DFT results

* BiTeO4 [Cc], neutral V_Te (3-fold site), 24-site supercell: HSE06 calculated widest DOS gap near the Fermi level E_F 1.294 eV, calculated occupied-unoccupied gap 1.271 eV
* SrSc4Zn5, (110) film, thickness t ≈ 7 Å (ordered-cell indices): LDA work function φ 2.85 eV
* ZnAlAsS(11-20) surface [R3m], 3.9 Å slab: HSE06+BSE exciton binding energy (lowest direct state) 1.244 eV, E_opt (first bright exciton) 2.331 eV
* In4HgSe3(110) surface [Pmn2_1], 12.0 Å slab: PET-OMat-S (machine-learned potential) specific surface energy 0.22 J/m²